Formula & Method & Remark & Result \\
\hline
gas-phase dissociative ionization e⁻ + AlH(NMe2) → Al(NMe2)⁺ + H + 2 e⁻ & PBE0-D3(BJ)//ωB97X-D3(BJ) & not checked against measurements & thermochemical threshold energy at 0 K 9.50 eV \\
H₂O adsorbed on the silicon-terminated (021) face of the C49 polymorph of TiSi₂ (a axis shortest, b axis longest) & rev-vdW-DF2 & - & zero-point energy change on adsorption 0.08 eV; net Bader charge on the adsorbate -0.04 e; work function change on adsorption (one adsorbate per 1.36 nm²) -0.29 eV; highest harmonic wavenumber of the adsorbate 3610 cm-1 \\